Simulation summary

When SrLa₂Ag (space group P4mm) is calculated with HSE03 (remark: doubtful), the average band velocity magnitude at EF is 2.549 10⁵ m/s.
We ran hybrid DFT (HSE06) on TaNbWRu (space group F-43m) and found that its average band velocity magnitude at EF is 5.891 10⁵ m/s.
We ran AM05 on Sc2RuIn (space group P4/mmm) (remark: doubtful) and found that its average band velocity magnitude at EF is 5.533 10⁵ m/s.
When Mg₂PdBi (space group P4/mmm) is calculated with r2SCAN-L (remark: doubtful), the average band velocity magnitude at EF is 8.178 10⁵ m/s.
When MnFe (space group R3̄m) is calculated with MS1, the average band velocity magnitude at EF is 4.308 10⁵ m/s.
We ran DFT (r2SCAN) on CaLaYAg (space group P4mm) (remark: doubtful) and found that its average band velocity magnitude at EF is 2.445 10⁵ m/s.
We ran WC on ScZrInGa (space group P4mm) (remark: doubtful) and found that its average band velocity magnitude at EF is 2.468 10⁵ m/s.
When Ba₂MgAu (space group P4/mmm) is calculated with DFT (PBEsol) (remark: doubtful), the average band velocity magnitude at EF is 3.717 10⁵ m/s.
We ran HISS on TiVMoCo (space group F4̄3m) (remark: doubtful) and found that its average band velocity magnitude at EF is 3.579 10⁵ m/s.
When Ba₂SrPd (space group Immm) is calculated with hybrid DFT (HSE06) (remark: doubtful), the average band velocity magnitude at EF is 3.330 10⁵ m/s.
We ran DFT (r2SCAN) on WCoNi₂ (space group I4/mmm) and found that its average band velocity magnitude at EF is 2.719 10⁵ m/s, its polycrystalline shear modulus in the Voigt-Reuss-Hill approximation is 120.7 GPa, its E_Hill is 317.1 GPa, its elastic constant C11 is 382.7 GPa, its elastic constant C12 is 261.1 GPa and its elastic constant C13 is 213.2 GPa.
When CdSb₂ (space group P3̄m1) is calculated with sX-LDA (remark: doubtful), the average band velocity magnitude at EF is 8.469 10⁵ m/s.
When hcp Co (space group P63/mmc) is calculated with LDA (VWN) (remark: doubtful), the average band velocity magnitude at EF is 3.380 10⁵ m/s.
When Y₂PtAg (space group P4/mmm) is calculated with WC, the average band velocity magnitude at EF is 5.739 10⁵ m/s.
When VTlF2 (space group R-3m) is calculated with DFT (PBEsol) (remark: doubtful), the average band velocity magnitude at EF is 7.944 10⁵ m/s.
We ran DFT (r2SCAN) on Sc2IrPt (space group P4/mmm) and found that its average band velocity magnitude at EF is 6.590 10⁵ m/s.
When LuLaO₂ (space group R3̄m) is calculated with DFT (PBEsol) (remark: doubtful), the average band velocity magnitude at EF is 4.670 10⁵ m/s.
When Co2ZnSi (space group Fm-3m) is calculated with r2SCAN+rVV10, the average band velocity magnitude at EF is 2.692 10⁵ m/s.
We ran WC on MgSc₂Co (space group P4/mmm) (remark: doubtful) and found that its average band velocity magnitude at EF is 3.482 10⁵ m/s.
When Ba3Ca (space group P4/mmm) is calculated with optB88-vdW (remark: doubtful), the average band velocity magnitude at EF is 2.000 10⁵ m/s.
We ran DFT (r2SCAN) on L12 AgCu₃ (space group Pm3̄m) (remark: doubtful) and found that its average band velocity magnitude at EF is 9.016 10⁵ m/s.
We ran DFT (r2SCAN) on TaNb₂Al (space group P4/mmm) (remark: doubtful) and found that its average band velocity magnitude at EF is 3.448 10⁵ m/s.
We ran r2SCAN+SOC on Ca₂PtAu (space group P4/mmm) and found that its average band velocity magnitude at EF is 6.504 10⁵ m/s.
When HgBi₂ (space group P3̄m1) is calculated with rVV10 (remark: doubtful), the average band velocity magnitude at EF is 6.598 10⁵ m/s.